DFT results

compound & symmetry & case & theory & remark & result \\
\hline
SSe₂TeTi₂ & P3m1, #156 & fixed Hf₂SSe₂Te cell & r2SCAN+D3(BJ) & - & minimum optical phonon frequency ω_min at the Γ point (imaginary modes negative) 17.69 cm^-1 \\
CaAlGa3O7 & P1 & - & SevenNet-0 (machine-learned potential) & - & polycrystalline shear wave velocity 3.053 km/s; Debye temperature from elastic constants 426.4 K \\
BiNbOs & F-43m, #216 & - & PBEsol & - & E_f 0.1 eV atom⁻¹ \\
MoP₃SiTa₃ & Amm2, #38 & - & r2SCAN & - & calculated density 10.08 g cm⁻³; average nearest-neighbour interatomic distance 2.509 Å; cell length a 3.320 Å; b lattice parameter 6.593 Å; cell parameter along the c axis 11.43 Å; mean bond length between the Si site and its 6 nearest neighbours 2.547 Å \\
FeGaRhZr & F-43m, #216 & - & r2SCAN & - & cell length a 6.152 Å; calculated density 9.120 g cm⁻³; average nearest-neighbour interatomic distance 2.664 Å; min. Fe–1NN distance 2.664 Å; maximum first-shell Fe–neighbour separation r_max 2.664 Å \\
BrCs₄H₃ & Pmmm, #47 & - & PBEsol & - & one-third of the trace of the high-frequency dielectric tensor 2.994; long-wavelength refractive index n_∞ averaged over polarisation directions 1.730 \\
Nb2Pt & I4/mcm & at 9 GPa & HSE06 & without LO-TO splitting & top zone-centre optical mode 293 cm^-1 \\
Sc₆SiSn₂Te₃ & C2/m, #12 & - & PET-OMAD-S (machine-learned potential) & - & bulk modulus B_0 66 GPa \\